DFT results

Q: What does r2SCAN+rVV10 give for the reaction CuI* + Cl* → Cu vacancy + CuClI(g) at a top Cu atom (originally bonded to 4 Cl) on CuCl2 (001) (1.67 nm² surface cell) (remark: not checked against measurements; a lower magnetic state may exist)?
A: The energy to desorb the etch product is 3.33 eV.

Task: estimate the r2SCAN+rVV10 result for the reaction Zr(hfac)4* → Zr vacancy + Zr(hfac)4(g) at a top Zr atom (originally bonded to 6 F) on ZrF4(-111) in the β phase (1.80 nm² surface cell) (remark: not checked against measurements; crowded by its periodic images).
Answer: energy to desorb the etch product 1.21 eV